SnGeSe2 (Pmc2_1) by GW (G0W0@PBEsol) -> calculated Eg 0.94 eV
Co2AgCu (Cm), (010) surface, 5.2 Å film by PBEsol -> calculated Eg 0.00 eV
SnSiGe2 (I-42d) by HSE06@PBE -> calculated Eg 0.68 eV
Ga4AlP5 (100) surface (Imm2), 7.8 Å thick film by SCAN -> calculated Eg 1.62 eV